Crystal, Symmetry, System, experiment, Method, Calculated largest E_g near the Fermi energy [eV], Calculated E_LUMO − E_HOMO [eV]
arsenic monosulfide, P2_12_12_1, "chlorine on the sulfur site (Cl(S)) (site 1 of 2), 1 in every 16 substituted", "undoped AsS (realgar, P21/c): band gap 2.5 eV", HSE06+D3(BJ), 0.924, 0.000